{"compound": "ReH₆Cl₁₂", "space_group": "P-1, No. 2", "method": "r2SCAN+rVV10", "electron effective mass m* [m0]": 9.50}
{"compound": "MnV2Br6", "space_group": "C2/m", "method": "r2SCAN+U+rVV10", "electron effective mass m* [m0]": 2.00}
{"compound": "RbBa₂MnCl₈", "space_group": "P-1, No. 2", "method": "r2SCAN+U+rVV10", "electron effective mass m* [m0]": 11.00}
{"compound": "Ba(NH₃)₂S₂", "space_group": "P-1, No. 2", "method": "r2SCAN+rVV10", "electron effective mass m* [m0]": 0.61}
{"compound": "Ra3MgTaNbO9", "space_group": "P3m1", "method": "r²SCAN", "electron effective mass m* [m0]": 1.20}
{"compound": "Na₃LuCl₆", "space_group": "R-3, No. 148", "method": "r2SCAN+rVV10", "electron effective mass m* [m0]": 4.10}
{"compound": "Pr2CoPtO6", "space_group": "P21/c", "method": "r2SCAN+U", "electron effective mass m* [m0]": 2.50}
{"compound": "Na₂PaNpN₄", "space_group": "P2/m, No. 10", "method": "r²SCAN", "electron effective mass m* [m0]": 9.60}
{"compound": "SrCa₂Te₃", "space_group": "Immm, No. 71", "method": "r2SCAN+rVV10", "electron effective mass m* [m0]": 0.37}
{"compound": "chalcopyrite silver aluminum selenide", "method": "r²SCAN", "electron effective mass m* [m0]": 0.17}
{"compound": "ScSbO₃", "space_group": "R3m, No. 160", "method": "r²SCAN", "electron effective mass m* [m0]": 0.63}
{"compound": "C₁₃H₈BrN₃O", "space_group": "P-1, No. 2", "method": "r2SCAN+rVV10", "electron effective mass m* [m0]": 4.80}